Calculations on an In2Mg5Sr(010) slab (#71) (thickness t = 13.0 Å) with HSE06 yield a calculated band gap of 0.00 eV.
Calculations on S substituting for Br (4-fold site) in Cs2Li3Br5 (C2/m) (1 in 15) with LDA (remark: doubtful: it includes the strain energy of another functional's geometry) yield a substitution energy of 3.06 eV.
With PBEsol, we obtain for TaNb4CN4 (I4mm) a density of states within about 0.2 eV of the Fermi level of 0.419 states/eV per atom, a shear modulus (Hill average) of 158.4 GPa, a Young's modulus (Hill average) of 409.1 GPa, an elastic constant C11 of 552.2 GPa, an elastic constant C12 of 335.0 GPa and an elastic constant C13 of 137.3 GPa.
Calculations on a neutral vacancy on the Ag sublattice (V_Ag) (next to 8 Ag, 2 Al and 2 Cu) in AlCu5Ag6 (#38) (36-atom supercell) with r²SCAN+D4 yield a density of states within about 0.4 eV of the Fermi level of 0.299 states/eV per atom.
Calculations on YAgSe2 (P2/m) with PBEsol yield a static dielectric constant of 16.3.
With HSE06, we obtain for Zn replacing Ag (Zn_Ag) in In5Ag2Ca (#71) (sublattice concentration 1/6) a substitution energy of 0.22 eV.
With PBEsol, we obtain for a Ga2ZnMgBa(100) slab (#119) (thickness t = 4.5 Å) a density of states within about 0.2 eV of the Fermi level of 0.568 states/eV per atom.
Calculations on GaRh7 (#225) with HSE06 yield a density of states within about 0.4 eV of the Fermi level of 0.661 states/eV per atom.